Calculated properties

compound	space group	system	theory	remark	result
C₄H₅N₃O₅	P1̄	pressure: 2 GPa	HSE06+D3(BJ)	doubtful	hole mass (harmonic mean over directions) 2.753 m_e
CrCa₂O₃I	P4/nmm	constrained to the Ca₂CrO₃Br lattice	r2SCAN+rVV10	-	hole mass (harmonic mean over directions) 2.817 m_e; largest spin moment on one atom 2.387 μB; orbital moment of the most magnetic element -0.021 μB
As2SSe2	R-3m	+2.4% uniaxial strain along [11-20], other dimensions held	LAK	-	hole mass (harmonic mean over directions) 0.401 m_e
Al₅Ga₂P₄As₃	R3m	(101̄0)-plane biaxial strain: +1.5%, cell clamped out of plane	DFT (PBEsol)	-	hole mass (harmonic mean over directions) 0.221 m_e; energy relative to the unstrained cell 5.478 meV/atom; mean in-plane stress, positive in tension 2.720 GPa
ordered Sc₀.₄In₀.₂Ga₀.₄N	P1̄	P1̄ chemical order, 56% hetero-pairs	GAM	doubtful	hole mass (harmonic mean over directions) 0.492 m_e
HfZrPdS6	P1	+1% biaxial strain in the (010) plane	rev-vdW-DF2	-	hole mass (harmonic mean over directions) 0.628 m_e; energy relative to the unstrained cell 1.637 meV/atom; mean in-plane stress, positive in tension 1.132 GPa
C₂H₆Zn	P2₁/c	pressure: 4 GPa	mTASK	doubtful	hole mass (harmonic mean over directions) 1.764 m_e
ordered CdPbSe₀.₅Te₁.₅	Amm2	-	BLYP	-	hole mass (harmonic mean over directions) 0.603 m_e
Bi₄Lu₂O₉	C2	constrained to the La₂Bi₄O₉ lattice	DFT (r2SCAN)	doubtful	hole mass (harmonic mean over directions) 2.921 m_e
magnesium metagermanate	Pbca	-0.75% biaxial strain parallel to (001)	r2SCAN+D3(BJ)-ATM	-	hole mass (harmonic mean over directions) 6.332 m_e; energy relative to the unstrained cell 0.908 meV/atom; mean in-plane stress, positive in tension -1.744 GPa
HfZrMo4O16	C2/m	+1% uniaxial strain along [100]	DFT (PBEsol)	doubtful	hole mass (harmonic mean over directions) 2.221 m_e
PSnF7	P-1	-	optPBE-vdW	doubtful	hole mass (harmonic mean over directions) 4.483 m_e